Calculated properties

At the r2SCAN+rVV10 level, C$_{16}$H$_{18}$S$_2$ [P$\bar{1}$, triclinic] shows a splitting of the top two valence bands of 0.03 eV.